{"formula": "gas-phase reaction Si(CH3)2(N(CH3)2)2 + Si(O)(OSiH3)3 → Si(CH2)(CH3)(N(CH3)2)2 + Si(OH)(OSiH3)3", "case": "second reactant: a molecular model of a non-bridging oxygen, which is an Si-O radical; surface modeled: silica", "xc": "transition-state theory with Eckart tunneling on ωB97M-V//ωB97X-D3(BJ)", "remark": "not checked against measurements; overstated, as the saddle lies below the reactants", "decadic logarithm of the reaction rate constant in cm³ per molecule per second at 100 °C in the high-pressure limit": -15.2, "decadic logarithm of the reaction rate constant in cm³ per molecule per second at 200 °C in the high-pressure limit": -15.7, "decadic logarithm of the reaction rate constant in cm³ per molecule per second at 300 °C in the high-pressure limit": -16.0, "decadic logarithm of the reaction rate constant in cm³ per molecule per second at 400 °C in the high-pressure limit": -16.2}
{"formula": "hydroxylated monoclinic ZrO2(-111), with 4.5 bridging OH per nm²", "case": "C atom (in C2H5S; bonded to 2 H, C and S) of the adsorbed product of the step OH* + EtSH → SEt* + H2O, coverage 0.75 per nm²", "xc": "r2SCAN on r2SCAN+rVV10 geometries", "remark": "the product may have lower forms", "ground-state Bader charge of C [e]": -0.10, "final-state Bader charge of C, including the core-hole charge [e]": -1.09, "ΔN_Bader of the adsorbate (core-hole state minus ground state, overestimates charge transfer)": 0.25}